With r²SCAN, we obtain for Ni on Hf's site in monoclinic HfO2 [P21/c] (net spin 1 μB at charge -1 and 2 μB at charge -2) (remark: the spin is unsure; the host also self-traps holes; from an extrapolated curve; such barriers missed their lab check, and real ones can be far lower) an E_b,p (classical, CC diagram, q = -2 before capture) of 0.03 eV.